{"compound": "Cl2 Zn1", "space_group": "R-3m", "method": "LDA+U", "calculated band-gap energy [eV]": 3.8}
{"compound": "ordered Ga0.5Al0.5As0.5Sb0.5", "space_group": "R3m", "method": "PW91", "calculated band-gap energy [eV]": 0.2}
{"compound": "rutile SnO2", "space_group": "P42/mnm", "experiment": "band gap = 3.54 eV (rutile, 298 K, direct)", "method": "DFT (PBE)", "calculated band-gap energy [eV]": 0.6}
{"compound": "O6 Pb1 Sr1 Zr2", "space_group": "P4/mmm", "system": "constrained to the SrPbTi2O6 lattice", "method": "vdW-DF-cx", "calculated band-gap energy [eV]": 3.4}